Computed values

compound & space group & case & theory & Bader charge of He at the lowest-energy site in the fault [e] & minimum He–Al separation for the most stable site within the fault [Å] & Bader charge of He far from the fault [e] & shortest nearest-neighbour distance d(He–Al) at a site remote from the fault [Å] & relaxation volume at a bulk-like site far from the fault plane [Å³] \\
\hline
Al & Fm$\bar{3}$m & interstitial He atom at an intrinsic stacking fault (ISF) on (111) & r2SCAN (VASP) & -0.2 & 2.010 & -0.3 & 2.201 & 12.7 \\